Simulation summary

With HSE, we obtain for a Rh-on-Pd substitution (Rh_Pd) in Ca2 H4 Pd1 (space group I4/mmm) (on 1 of 5 sublattice sites) (remark: doubtful: the run may have ended in a false, metastable or unconverged electronic or spin state) a calculated energy gap between occupied and unoccupied states of 0.000 eV, a total magnetic moment per cell of 0.500 Bohr magnetons and a maximum spin magnetic moment on a single atom of 0.301 Bohr magnetons.